First-principles data

compound; space group; case; method; remark; result
VSi2; P6222, #180; one F atom captured by the Si monovacancy, F coordination: 2 V + 4 Si; PBEsol on rescaled r²SCAN geometries; not checked against measurements; "ZPE-uncorrected E_bind(F_i–vacancy) with attraction taken as positive 3.11 eV; F–vacancy binding energy (relative to interstitial F, positive for attraction, with r2SCAN ZPE correction) 3.14 eV"
WC; P-6m2, #187; one F atom captured by the W monovacancy, F coordination: 2 W + 6 C; RPBE on rescaled r²SCAN geometries; not checked against measurements; "ZPE-uncorrected E_bind(F_i–vacancy) with attraction taken as positive 3.56 eV; F–vacancy binding energy (relative to interstitial F, positive for attraction, with r2SCAN ZPE correction) 3.59 eV"
NbN; P-6m2, #187; one F atom captured by the N monovacancy, F coordination: 6 Nb + 8 N; DFT-r2SCAN; not checked against measurements; "ZPE-uncorrected E_bind(F_i–vacancy) with attraction taken as positive 3.84 eV; interstitial F–vacancy binding energy including zero-point energy (positive = attractive) 3.89 eV"
TiB2; P6/mmm, #191; one F atom captured by the Ti monovacancy, F adjacent to 1 B; RPBE on rescaled r²SCAN geometries; not checked against measurements; "ZPE-uncorrected E_bind(F_i–vacancy) with attraction taken as positive 3.07 eV; F–vacancy binding energy (relative to interstitial F, positive for attraction, with r2SCAN ZPE correction) 3.09 eV"